{"compound": "BaAgI3", "space_group": "C2/m", "system": "(001) surface, 10.2 Å film", "method": "r2SCAN meta-GGA", "valence band maximum below the vacuum level [eV]": 6.0}
{"compound": "InSnVBr₆", "space_group": "P312, no. 149", "system": "point defect Hg_{In}, 1-in-6 replacement", "method": "HSE06 hybrid DFT", "theoretical widest DOS gap near the Fermi level EF [eV]": 2.170, "total magnetic moment per cell [Bohr magnetons]": 11, "maximum site-projected spin moment [Bohr magnetons]": 2.436}